First-principles data

ordered CdS0.25Se0.25Te0.5 [P3m1], P3m1 order with 10% unlike pairs | HSE06 (remark: doubtful: it includes the strain energy of another functional's geometry) | relative energy vs. the P3m1 ordering with 20% heteroatomic pairs -0.905 meV per atom